Computed values

1. MnTaN2 (Cm): r2SCAN crystallographic density D_x 10.59 g/cm3, decomposition energy (negative if stable) 80 meV per atom, cohesive energy per atom 6.12 eV/atom, electronic DOS g(E_F) 0.08 per eV per atom
2. SrTcO3 (Pnma), u: 4.2, double counting: following, bands: r2scan, kelvin: 600: r2SCAN+DMFT at 600 K with U = 4.2 eV smaller of the magnetic-ion shares of the valence and conduction band edge states in DMFT, taken as 0 when no gap exists or a wide band sets it 71 %